First-principles data

Ag substituting for Al at the Σ3 (111)[1-10] symmetric tilt grain boundary in CsCl-type NiAl, 7.04 solute atoms per nm² | r²SCAN | shortest silver-nickel distance 2.65 Å | shortest silver-aluminum distance 2.93 Å | Ag solute Bader net charge -0.29 e | normal expansion relative to the clean grain boundary 0.13 Å